formula, symmetry, case, functional, remark, orbital magnetic moment μ_L of the most magnetic species [Bohr magnetons]
L12 PtNi3, No. 221, -, GGA-PBEsol, -, 0.024
NbFeIrNi, Pmmm, -, GGA-PBEsol, -, 0.069
murdochite-type Mg6MnO8, -, uniaxial strain ε = -1% along [001], GGA-PBEsol, doubtful: the differences between the cells may be largely numerical noise or rounding, -0.016
hexagonal VZnGa, No. 194, -, r²SCAN, doubtful, -0.023